Compound & Space group & Case & Theory & Remark & Binding energy to the dislocation (positive = attractive) at a Fermi level 0.08 eV above the VBM [eV] & Binding energy to the dislocation (positive = attractive) at a Fermi level 0.59 eV above the VBM [eV] \\
\hline
Si & Fd-3m & B on Si's site at the 90° Shockley partial, Burgers vector 1/6⟨112⟩, line along ⟨110⟩, glide plane (111), core structure: glide set, with the single-period reconstruction, one defect per 15.4 Å of line & r2SCAN meta-GGA & this method missed its lab check & 0.43 & 0.43 \\